DFT results

We ran harmonic transition-state theory on r2SCAN+rVV10//rev-vdW-DF2 on HCOOH(ads) → HCOO(ads) + H(ads) on acetylacetonate-covered Rh(111) (1.3 ligands/nm²) (1.57 nm² cell, acac: acetylacetonate) (remark: the same calculation in rev-vdW-DF2 missed its lab check on clean surfaces' barriers; the slab's lower magnetic state isn't used) and found that its 200 °C forward rate constant, log10(k/s⁻¹) is 10.1, its 300 °C forward rate constant, log10(k/s⁻¹) is 10.7, its 400 °C forward rate constant, log10(k/s⁻¹) is 11.1 and its log10 of the backward rate constant in site⁻¹ s⁻¹ at 300 °C and unit coverages is 3.6. We ran harmonic transition-state theory on RPBE//rev-vdW-DF2 on the dissociation step *CCHCH2CHCCHCO → *CHCCHCH2CHC + *CO on the (111) facet of Pt and found that its 200 °C forward rate constant, log10(k/s⁻¹) is 2.8, its 300 °C forward rate constant, log10(k/s⁻¹) is 4.7, its 400 °C forward rate constant, log10(k/s⁻¹) is 6.1 and its log10 of the backward rate constant in site⁻¹ s⁻¹ at 300 °C and unit coverages is 1.1. We ran harmonic transition-state theory on rev-vdW-DF2 on the reaction CHNH2* → CNH2* + H* on Mo/Si-terminated tetragonal MoSi2(110) (remark: this method missed its lab check on barriers) and found that its 200 °C forward rate constant, log10(k/s⁻¹) is 9.6, its 300 °C forward rate constant, log10(k/s⁻¹) is 10.2, its 400 °C forward rate constant, log10(k/s⁻¹) is 10.6 and its log10 of the backward rate constant in site⁻¹ s⁻¹ at 300 °C and unit coverages is 6.1. When BH3* dissociation to BH2* + H* on I/Mo(110) with 6.2 I atoms/nm² (A = 1.12 nm²) is calculated with harmonic transition-state theory on rev-vdW-DF2 (remark: this method missed its lab check on clean surfaces' barriers), the 200 °C forward rate constant, log10(k/s⁻¹) is 12.4, the 300 °C forward rate constant, log10(k/s⁻¹) is 12.6, the 400 °C forward rate constant, log10(k/s⁻¹) is 12.6 and the log10 of the backward rate constant in site⁻¹ s⁻¹ at 300 °C and unit coverages is 8.8. When RhCl3* scission to RhCl2* + Cl* on Si-terminated RhSi (011) (MnP structure type, axis convention b < a < c) precovered by 15.2 H nm⁻² (A = 1.58 nm²) is calculated with harmonic transition-state theory on rev-vdW-DF2 (remark: this method missed its lab check on clean surfaces' barriers; an adsorbed state may be short-lived; the saddle has no imaginary mode on a rigid slab; may be too fast, as any rise to the separated fragments isn't counted), the 200 °C forward rate constant, log10(k/s⁻¹) is 4.6, the 300 °C forward rate constant, log10(k/s⁻¹) is 5.9 and the 400 °C forward rate constant, log10(k/s⁻¹) is 6.9. When N2H4* → 2 NH2* on Ir(111) with 1.2 EtCp/nm² preadsorbed (A = 1.61 nm²) is calculated with harmonic transition-state theory on rev-vdW-DF2 (remark: this method missed its lab check on clean surfaces' barriers), the 200 °C forward rate constant, log10(k/s⁻¹) is 9.2, the 300 °C forward rate constant, log10(k/s⁻¹) is 9.7, the 400 °C forward rate constant, log10(k/s⁻¹) is 10.0 and the log10 of the backward rate constant in site⁻¹ s⁻¹ at 300 °C and unit coverages is 1.0. When the reaction Ni(iPr-dad)2* → Ni(CH3CH(CH3)NCHCHNC(CH3)CH3)(iPr-dad)* + H* on Al/Ni-terminated NiAl(110) precovered with 1.8 CH3CH(CH2)CH3 per nm² (1.64 nm² cell, iPr-dad: 1,4-diisopropyl-1,4-diazabutadiene) is calculated with harmonic transition-state theory on RPBE//rev-vdW-DF2 (remark: may be too fast, as any rise to the separated fragments isn't counted; the reactant is unbound in this method, so this means little), the 200 °C forward rate constant, log10(k/s⁻¹) is 3.0, the 300 °C forward rate constant, log10(k/s⁻¹) is 4.7 and the 400 °C forward rate constant, log10(k/s⁻¹) is 5.9. When the surface reaction CH2N_ads → CH2_ads + N_ads on NiSi(010) terminated by both Ni and Si atoms (axis convention b < a < c) is calculated with harmonic transition-state theory on r2SCAN+rVV10//rev-vdW-DF2 (remark: the same calculation in rev-vdW-DF2 missed its lab check on barriers), the 200 °C forward rate constant, log10(k/s⁻¹) is 0.0, the 300 °C forward rate constant, log10(k/s⁻¹) is 2.4, the 400 °C forward rate constant, log10(k/s⁻¹) is 4.1 and the log10 of the backward rate constant in site⁻¹ s⁻¹ at 300 °C and unit coverages is -7.4. When the reaction CH3OH* → CH3* + OH* on Ru(0001) precovered with 1.3 cod per nm² (1.59 nm² cell, cod: 1,5-cyclooctadiene) is calculated with harmonic transition-state theory on rev-vdW-DF2 (remark: this method missed its lab check on clean surfaces' barriers), the 200 °C forward rate constant, log10(k/s⁻¹) is -1.9, the 300 °C forward rate constant, log10(k/s⁻¹) is 0.9, the 400 °C forward rate constant, log10(k/s⁻¹) is 2.8, the log10 of the backward rate constant in site⁻¹ s⁻¹ at 300 °C and unit coverages is -5.9 and the common logarithm of the reaction probability per surface collision from the gas phase at 300 °C, layer blocking not included is -10.2. We ran harmonic transition-state theory on r2SCAN+rVV10//rev-vdW-DF2 on the elementary step RuO4* → RuO3* + O* on the Al termination of RuAl(100) at 16.7 nm⁻² H precoverage (A = 1.07 nm²) (remark: the same calculation in rev-vdW-DF2 missed its lab check on clean surfaces' barriers; the surface itself rearranges; the layer rearranges into a higher form than its reference, and a lower one may exist; the saddle has no imaginary mode on a rigid slab; may be too fast, as any rise to the separated fragments isn't counted) and found that its 200 °C forward rate constant, log10(k/s⁻¹) is 2.4, its 300 °C forward rate constant, log10(k/s⁻¹) is 4.3 and its 400 °C forward rate constant, log10(k/s⁻¹) is 5.6. We ran harmonic transition-state theory on r2SCAN+rVV10//rev-vdW-DF2 on the reaction Hf(CH3)2Cp2* → Hf(CH3)2(Cp)* + (Cp)* on Hf/N-terminated HfN(100) (remark: the same calculation in rev-vdW-DF2 missed its lab check on barriers; an adsorbed state has a lower form, perhaps behind a barrier; the saddle is mainly another motion than the bond's breaking) and found that its 200 °C forward rate constant, log10(k/s⁻¹) is 3.7, its 300 °C forward rate constant, log10(k/s⁻¹) is 5.2 and its 400 °C forward rate constant, log10(k/s⁻¹) is 6.3. We ran harmonic transition-state theory on r2SCAN+rVV10//rev-vdW-DF2 on the reaction CpH* → (Cp)* + H* on Si-terminated HfSi(210) (axes b < c < a) (remark: the same calculation in rev-vdW-DF2 missed its lab check on barriers; the saddle is mainly another motion than the bond's breaking) and found that its 200 °C forward rate constant, log10(k/s⁻¹) is 8.6, its 300 °C forward rate constant, log10(k/s⁻¹) is 9.4, its 400 °C forward rate constant, log10(k/s⁻¹) is 10.0, its log10 of the backward rate constant in site⁻¹ s⁻¹ at 300 °C and unit coverages is 2.6 and its common logarithm of the reaction probability per molecule striking the surface from the gas at 300 °C is 0.0. When the reaction TaCp2* + H* → Ta(Cp)* + CpH* on N-terminated ε-TaN(10-11) is calculated with harmonic transition-state theory on optB88-vdW//rev-vdW-DF2 (remark: the same calculation in rev-vdW-DF2 missed its lab check on barriers; the barrier may be far too high, as the path may not begin at the reactant's lowest pose), the log10 of the forward rate constant in s⁻¹ at 200 °C, per site at unit coverages is -18.9, the log10 of the forward rate constant in s⁻¹ at 300 °C, per site at unit coverages is -13.1, the log10 of the forward rate constant in s⁻¹ at 400 °C, per site at unit coverages is -9.0 and the log10 of the backward rate constant in site⁻¹ s⁻¹ at 300 °C and unit coverages is -10.1. We ran harmonic transition-state theory on rev-vdW-DF2 on the reaction Co(iPr-amd)2* → Co(CH3CH(CH3)NC(CH2)NCH(CH3)CH3)(iPr-amd)* + H* on Si-terminated CoSi2(111) precovered with 16.1 Si per nm² (1.49 nm² cell, iPr-amd: N,N'-diisopropylacetamidinate) (remark: this method missed its lab check on clean surfaces' barriers; may be too fast, as any rise to the separated fragments isn't counted) and found that its 200 °C forward rate constant, log10(k/s⁻¹) is 2.6, its 300 °C forward rate constant, log10(k/s⁻¹) is 4.5, its 400 °C forward rate constant, log10(k/s⁻¹) is 5.8 and its common logarithm of the reaction probability per molecule striking the surface from the gas at 300 °C is -2.6.